According to PBE0@PBE, W2TeO9 (space group Cmmm) has a calculated min. direct gap of 3.677 eV. According to r2SCAN+rVV10, HfZr3O8 (space group Pmm2) has a calculated min. direct gap of 4.742 eV. At the GGA-PBE level, a 2D form of SnPtSe4 shows a calculated min. direct gap of 1.267 eV. At the vdW-DF-C09 level, Hf3ZrS8 (space group C2/m) shows a calculated min. direct gap of 0.773 eV.